DFT results

* Hg1 S2 Sb1 (R-3m, no. 166): DFT (PBE) N(E) within ~0.2 eV of EF 0.510 states/eV per atom, ⟨vF⟩ 6.107 10⁵ m/s
* C1 Hf1 N4 Zr4 (Imm2, no. 44), +2.25% shear strain between [100] and [001]: MS2 N(E) within ~0.2 eV of EF 0.303 states/eV per atom
* ZrTaNb2N4 (Pmm2), +2.4% biaxial strain in the (001) plane: DFT (PBE) N(E) within ~0.2 eV of EF 0.371 states/eV per atom
* VNiSi (F-43m): DFT (PBEsol) N(E) within ~0.2 eV of EF 1.328 states/eV per atom, ⟨vF⟩ 1.433 10⁵ m/s, spin polarization near EF 78.33 %, largest single-site spin moment (m_max) 0.677 Bohr magnetons
* copper barium fluoride CuBaF3 (Pm-3m, no. 221): DFT (PBE) (remark: doubtful) N(E) within ~0.2 eV of EF 0.116 states/eV per atom
* In2GaNAs2 (P3m1), at 4.5 GPa: DFT (r2SCAN) N(E) within ~0.2 eV of EF 0.154 states/eV per atom
* intermetallic AgAu3 (Pm-3m, no. 221), on the lattice of CuAu3: WC (remark: doubtful) N(E) within ~0.2 eV of EF 0.243 states/eV per atom
* barium calcium ruthenium oxide BaCaRu2O6 (Imm2, no. 44): DFT (PBE) N(E) within ~0.2 eV of EF 0.391 states/eV per atom, spin polarization near EF -56.07 %, largest single-site spin moment (m_max) 1.363 Bohr magnetons
* In2 P1 Sb1 (R3m, no. 160): SCAN N(E) within ~0.2 eV of EF 0.034 states/eV per atom
* Sr2CuO3 (Immm), +0.75% uniaxial strain along [010]: DFT (r2SCAN) N(E) within ~0.2 eV of EF 0.115 states/eV per atom, strain energy 0.392 meV/atom, longitudinal stress in uniaxial tension (+) or compression (−) 1.278 GPa
* B2 HfPt (Pm-3m, no. 221): DFT (PBEsol) N(E) within ~0.2 eV of EF 0.778 states/eV per atom, ⟨vF⟩ 6.483 10⁵ m/s
* titanium tantalum niobium carbide TiTaNbC3 (P3m1, no. 156), +0.75% biaxial strain in the (10-10) plane: DFT (LDA) N(E) within ~0.2 eV of EF 0.321 states/eV per atom, strain energy 2.419 meV/atom, mean biaxial stress (tension positive) 4.826 GPa
* B1 C1 Ta1 W1 (P-6m2, no. 187): DFT (PBE) N(E) within ~0.2 eV of EF 0.430 states/eV per atom, ⟨vF⟩ 5.877 10⁵ m/s
* Mo (Im-3m): DFT (r2SCAN) N(E) within ~0.2 eV of EF 0.562 states/eV per atom, ⟨vF⟩ 8.409 10⁵ m/s, GH 128.0 GPa, aggregate Young's modulus Y (VRH) 332.2 GPa, elastic constant C11 496.6 GPa, elastic constant C12 162.4 GPa [experiment: shear modulus 125.6 GPa (bcc, polycrystal, 298 K), Young's modulus 324 GPa (wire), C11 460 GPa (bcc), C12 176 GPa (bcc, single crystal, 298 K)]
* rock salt YSe (Fm-3m, no. 225), at 1 GPa: LDA (VWN) N(E) within ~0.2 eV of EF 0.489 states/eV per atom, ⟨vF⟩ 8.560 10⁵ m/s
* WN (P63/mmc): DFT (r2SCAN) N(E) within ~0.2 eV of EF 0.384 states/eV per atom, ⟨vF⟩ 8.303 10⁵ m/s
* barium strontium iridium oxide BaSrIrO4 (I4mm, no. 107), +2.4% biaxial strain in the (001) plane, other dimensions held: DFT (PBEsol) N(E) within ~0.2 eV of EF 0.579 states/eV per atom, strain energy 17.52 meV/atom, mean biaxial stress (tension positive) 7.662 GPa
* intermetallic Ni6InBi (Pmm2, no. 25): DFT (PBE) (remark: doubtful) N(E) within ~0.2 eV of EF 0.826 states/eV per atom
* gamma-Ni, -2.25% uniaxial strain along [110], other dimensions held: DFT (r2SCAN) N(E) within ~0.2 eV of EF 1.254 states/eV per atom, ⟨vF⟩ 3.500 10⁵ m/s, spin polarization near EF -77.20 %, largest single-site spin moment (m_max) 0.708 Bohr magnetons [experiment: unstrained Ni (fcc, Fm-3m): ordered moment 0.6 μB (for Ni, 0 K, neutron diffraction)]
* C1 Ge1 Si6 (Pm, no. 6), -4.5% biaxial strain in the (001) plane: revPBE N(E) within ~0.2 eV of EF 0.166 states/eV per atom
* intermetallic Ag3Cu3Sn2 (Pmm2, no. 25), at 10 GPa: DFT (r2SCAN) N(E) within ~0.2 eV of EF 0.245 states/eV per atom
* Hg2SeTe (R-3m), on the lattice of Pb2SeTe: DFT (PBEsol) N(E) within ~0.2 eV of EF 0.750 states/eV per atom, ⟨vF⟩ 4.852 10⁵ m/s
* NiAs-type PtSb: SCAN N(E) within ~0.2 eV of EF 0.402 states/eV per atom, ⟨vF⟩ 8.070 10⁵ m/s
* titanium tungsten niobium carbide TiW2NbC4 (Pmm2, no. 25), at 10 GPa: DFT (r2SCAN) N(E) within ~0.2 eV of EF 0.532 states/eV per atom